crystal	system	theory	remark	result
amorphous multicomponent oxide with In, Ga and Zn cations in a mole ratio of 3:1:1	O atom (bonded to 3 In and 1 Ga; 2.60 Å from the defect) at an O vacancy (charge 0; the missing O was bonded to 2 In and 1 Zn; nearest metals In at 2.0 Å, Zn at 2.1 Å, In at 2.6 Å, In at 2.7 Å and Ga at 3.4 Å)	r²SCAN	not checked against measurements; a learned potential made the glass; it may ionize in a larger cell; with the core hole its sign may differ	O 1s BE shift (initial state only) vs. mean O BE of the defect-free film 0.98 eV; O 1s BE shift (initial state only, same atom, defective minus pristine) 0.10 eV
Al-terminated CsCl-type NiAl(100) with a flat, clean surface	131 Å² surface cell	PBEsol + Boltzmann transport	the same calculation in r2SCAN missed its lab check on pure metals	surface diffuseness 1 − p (0 = fully specular) 0.023; Δρ·d per surface, thick-film limit 0.26 μΩ cm nm; pre-relaxation diffuseness 1 - p of electron scattering (0 if perfectly specular) 0.030; resistivity increase due to surface scattering times film thickness, per surface, for thick films with specularity set to zero 11.46 μΩ cm nm
wurtzite AlN with Zr on 12.5% of the cation sites and compensating vacancies on 4.17% of the cation sites	stress-free, one quasi-random Al40Zr6N48 cell	HSE	the same calculation in r2SCAN+rVV10 missed its lab check	thickness-mode electromechanical coupling coefficient kt² 15.4 %
uncovered (111) face of CoSi2 with a terminal silicon–cobalt–silicon trilayer	N atom (bonded to 2 C and Ti, and to Si of the surface; one of 3 alike) of intact adsorbed Ti(NMe2)4, θ = 0.91 nm⁻²	r2SCAN ΔSCF on r2SCAN+rVV10 geometries	its lab check passed, but had no case like this	nitrogen 1s electron binding energy below the Fermi level after calibration against a single experimental peak 398.87 eV